First-principles data

With BLYP+D3(BJ), we obtain for BaO₄Br₂ (space group Ccce) an orientationally averaged effective hole mass (harmonic average) of 2.050 m0, a Hill shear modulus of 14.75 GPa, an isotropic Young's modulus in the Voigt–Reuss–Hill (VRH) scheme of 37.72 GPa, a Poisson's ratio (Hill) of 0.278 and an aggregate compressional wave velocity VP of 3.272 km/s.
Calculations on SnSi₅ (space group I4̄m2) with TASK yield an orientationally averaged effective hole mass (harmonic average) of 0.180 m0.